First-principles data

r²SCAN gives the (100) surface of Ni$_{5}$AlSi (nickel aluminum silicide) in P4/mmm, #123 a γ$_{surf}$ of 2.30 J/m^2.
r²SCAN+rVV10 gives Cd(OH)F in P-3m1 a calculated bandgap of 2.66 eV.
r²SCAN predicts that ScGe2 in Fddd has a G-modulus of 53 GPa and a tensile modulus of 133 GPa.
r²SCAN0 predicts that LiCa$_{7}$Te$_{8}$F$_{48}$ in R3m, #160 (remark: the magnetic order is undecided) has a largest atomic magnetic moment of 0.07 μ_B and a saturation magnetic polarisation J$_{s}$ of 0.01 T.
r²SCAN predicts that LiMo$_{2}$Al$_{2}$B$_{2}$ (lithium molybdenum aluminum boride) in Cmmm, #65 has a magnetic moment of 0.00 Bohr magnetons per atom.
r²SCAN gives the (310) surface of Y$_{4}$GaThS$_{4}$ (yttrium gallium thorium sulfide) in I4/m, #87 (remark: on (310), with the saddle 0.08 eV below the gas) a DFT-r2SCAN reaction barrier for NH$_{3}$ dissociation starting from the free molecule and clean surface of 0.00 eV.
r²SCAN+rVV10 gives La$_{5}$ThW$_{2}$O$_{13}$Cl$_{5}$(110) in P$\bar{1}$, #2 a γ$_{surf}$ of 0.75 J/m^2.
r²SCAN predicts that dinickel nitride in P4$_{2}$/mnm, #136 has a V/N of 9.6 A^3/atom.